Simulation summary

Crystal & Space group & Method & Result \\
\hline
tetragonal LaAlGe & I41md & r²SCAN & mean on site force constant (La) 108 N/m; mean on site force constant (Al) 118 N/m; mean on site force constant (Ge) 119 N/m \\
MgCr4Se8 & F-43m & r²SCAN & mean on site force constant (Mg) 112 N/m; mean on site force constant (Cr) 120 N/m; mean on site force constant (Se) 112 N/m \\